First-principles data

When HfO2 in the antipolar Pbca structure with a cation-site Ce doping level of 6.25% (clamped to the polar phase's (111) plane at +1% biaxial strain, in its own lowest orientation, one quasi-random Hf30Ce2O64 cell) is calculated with HSE06 on r2SCAN+rVV10 geometries (remark: not checked against measurements), the energy relative to the polar Pca21 film is -6.5 meV per formula unit.
We ran LDA on antipolar orthorhombic (Pbca) ZrO2 with Ce on 6.25% of the cation sites (clamped to the polar phase's (111) plane at -3% biaxial strain, in its own lowest orientation, one quasi-random Zr30Ce2O64 cell) (remark: not checked against measurements) and found that its energy relative to the polar Pca21 film is -10.6 meV per formula unit.
We ran LDA on polar orthorhombic ZrO2 (space group Pca2₁) (clamped to the polar phase's (001) plane at -1% biaxial strain, in its own lowest orientation) (remark: not checked against measurements) and found that its energy relative to the polar Pca21 film is 0.0 meV per formula unit.
When monoclinic (P21/c) ZrO2 with Ti on 6.25% of the cation sites (clamped to the polar phase's (001) plane at -2% biaxial strain, in its own lowest orientation, one quasi-random Zr30Ti2O64 cell) is calculated with r2SCAN+rVV10 (remark: not checked against measurements), the energy relative to the polar Pca21 film is -31.2 meV per formula unit.